DFT results

## SiO2(101) (α-cristobalite, 4.9 single silanols/nm²), reaction O-Ge(OEt)3* + H2O → O-Ge(OH)(OEt)2* + EtOH (co-reactant's ligand exchange; following O-H* + Ge(OEt)4 → O-Ge(OEt)3* + EtOH; the grafted Ge is bonded to one O of the surface), in-plane supercell area of 1.63 nm²
rev-vdW-DF2//r2SCAN+rVV10 results
remark: not checked against measurements
adsorption energy prior to reaction (negative values indicate binding): -0.72 eV
energy of the separated products relative to the separated reactants: 0.38 eV
reaction energy ΔE at the best site sampled, with reactants and products at infinite separation: 0.16 eV
relative energy of the adsorbed product state before desorption (separated reactants = 0): -0.46 eV
desorption energy of the gaseous byproduct: 0.84 eV

## Ge(111), with one H on each top Ge atom, etch step (*Ge)SiHCl2 + HCl(g) → *GeH + SiHCl3(g) (HCl breaking the last Si-Ge back bond), 1.25 nm² cell
r2SCAN+rVV10 results
remark: not checked against measurements
pre-reaction adsorption energy (negative = favorable): -0.20 eV
energy of the separated products relative to the separated reactants: -0.47 eV
relative energy of the adsorbed product state (separated reactants = 0): -0.72 eV
desorption energy E_des of the volatile product: 0.25 eV